{"compound": "RuFe", "space_group": "#221", "method": "LDA", "density of states within about 0.2 eV of the Fermi level [states/eV per atom]": 1.393, "mean Fermi velocity [10⁵ m/s]": 3.860, "spin polarisation near the Fermi level [%]": -26.28, "largest spin moment on one atom [μB]": 2.365}
{"compound": "ordered NbAs₀.₅P₀.₅", "space_group": "#44", "system": "[100], [010] shear strain component = +3.6%", "method": "PBE", "remark": "doubtful", "density of states within about 0.2 eV of the Fermi level [states/eV per atom]": 0.185}
{"compound": "TiC", "space_group": "P63mc", "method": "RPBE", "density of states within about 0.2 eV of the Fermi level [states/eV per atom]": 0.117}
{"compound": "HgY", "space_group": "#221", "method": "PBE", "density of states within about 0.2 eV of the Fermi level [states/eV per atom]": 1.058, "mean Fermi velocity [10⁵ m/s]": 3.550, "shear modulus (Hill average) [GPa]": 27.35, "Young's modulus (Hill average) [GPa]": 72.03, "elastic constant C11 [GPa]": 89.95, "elastic constant C12 [GPa]": 53.30}